Simulation summary

Task: estimate the HSE06+D3(BJ) result for triclinic C20H10N4O2 (P-1) (under 1 GPa).
Answer: calculated smallest direct gap 1.797 eV and reciprocal of the direction-averaged inverse hole effective mass 2.668 m_0

Task: estimate the HSE06 result for hexagonal NaGaAsH (P63mc).
Answer: calculated smallest direct gap 2.146 eV

Q: What does DD-r2SCANH give for cubic LiHfCoGe (F-43m) (in the LiHfIrGe lattice)?
A: The calculated smallest direct gap is 2.063 eV and the largest local magnetic moment (spin contribution) is 0.000 μ_B.

Task: estimate the DD-RSH-CAM result for Ta3NbO10 (P1) (-1.5% uniaxial strain along [100]).
Answer: calculated smallest direct gap 5.333 eV

Task: estimate the r2SCAN result for monoclinic Ca4SnGeS6 (C2/m).
Answer: calculated smallest direct gap 1.775 eV

Q: What does DD-RSH-CAM give for orthorhombic Hf2SnGeO8 (Cmmm)?
A: The calculated smallest direct gap is 4.942 eV.

Task: estimate the GW (G0W0@HSE06) result for monoclinic Pd2TeSeO6 (Cm).
Answer: calculated smallest direct gap 3.040 eV

Task: estimate the LDA result for KTlCl4 (I41/a) (+1.5% biaxial strain in the (100) plane).
Answer: calculated smallest direct gap 2.224 eV

Task: estimate the DD-PBE0 result for trigonal CsGeSbBr6 (P312).
Answer: calculated smallest direct gap 4.274 eV

Q: What does HSEsol give for triclinic C7H7N5O2S (P-1) (under 3 GPa)?
A: The calculated smallest direct gap is 4.594 eV.

Task: estimate the rev-vdW-DF2 result for trigonal W3S2Se4 (P3m1).
Answer: calculated smallest direct gap 0.787 eV

Q: What does LDA give for 1:2 ordered perovskite Ba3MgTa2O9?
A: The calculated smallest direct gap is 3.478 eV.

Q: What does PBEsol give for Cs3YF6 (Fm-3m)?
A: The calculated smallest direct gap is 5.902 eV.

Q: What does HSE06 give for phenacite-type Ge3N4 (+1% isotropic strain within the (11-20) plane)?
A: The calculated smallest direct gap is 3.716 eV, the elastic strain energy is 2.686 meV atom⁻¹ and the mean in-plane stress (negative in compression) is 3.626 GPa.

Task: estimate the HSE06 result for SrMg2P2O8 (R-3).
Answer: calculated smallest direct gap 7.407 eV

Q: What does HSE06 give for double perovskite Sr2AlTaO6 (-1% [110] uniaxial strain)?
A: The calculated smallest direct gap is 4.743 eV and the optical transition energy (median) is 10.69 eV.

Q: What does HSE06+D3(BJ) give for triclinic C4H12Br6O4Ta2 (P-1) (under 1.5 GPa)?
A: The calculated smallest direct gap is 3.647 eV.

Q: What does WC give for Ruddlesden–Popper Sr3Ti2O7 (I4/mmm)?
A: The calculated smallest direct gap is 2.197 eV.

Q: What does HSE06+D3 give for trigonal SiSe2 (P-3m1) (-1% [11-20] uniaxial strain)?
A: The calculated smallest direct gap is 1.910 eV, the elastic strain energy is 1.030 meV atom⁻¹ and the uniaxial tensile stress (negative in compression) is -1.680 GPa.

Q: What does r2SCANh give for AgYIn2I6 (R3)?
A: The calculated smallest direct gap is 2.658 eV.

Task: estimate the GW (G0W0@PBE) result for KH2PO3S (Cm).
Answer: calculated smallest direct gap 7.449 eV

Task: estimate the r2SCAN+D3(BJ) result for triclinic C6H12Se2 (P-1).
Answer: calculated smallest direct gap 2.088 eV

Q: What does HSE06 give for monoclinic Sr2CaGa2As4 (C2/m)?
A: The calculated smallest direct gap is 0.455 eV.

Q: What does LDA give for monoclinic ordered GeS1.5Se0.5 (Pm) (in the Hf2S3Se lattice)?
A: The calculated smallest direct gap is 0.320 eV.

Task: estimate the HISS+SOC result for CaTl2Se2O8 (R-3m) (on the lattice of SrTl2Se2O8).
Answer: calculated smallest direct gap 5.816 eV

Q: What does TPSSh give for cubic K2GeF6 (Fm-3m)?
A: The calculated smallest direct gap is 8.006 eV.

Q: What does r2SCAN+D3(BJ) give for K2TeI6 (R-3)?
A: The calculated smallest direct gap is 2.027 eV.

Q: What does HSE06 give for monoclinic InGaB4As6 (Cm)?
A: The calculated smallest direct gap is 1.116 eV.

Task: estimate the HSE06 result for rhombohedral CuGePS (R3m) (strained +1.5% in shear between [0001] and [1-100]).
Answer: calculated smallest direct gap 0.643 eV, elastic strain energy 0.561 meV atom⁻¹ and τ_shear 0.630 GPa

Q: What does r2SCAN+rVV10 give for triclinic C6H2B2Cl2Se4 (P-1) (-2% isotropic strain within the (001) plane)?
A: The calculated smallest direct gap is 3.122 eV.

Q: What does evGW@r2SCAN give for rhombohedral In4Al2P3Sb2As (R3) (-0.75% isotropic strain within the (10-10) plane)?
A: The calculated smallest direct gap is 0.514 eV.

Task: estimate the HSE06+D3(BJ) result for InGa5Te3Se3 (Cm) (at 1.5 GPa).
Answer: calculated smallest direct gap 1.551 eV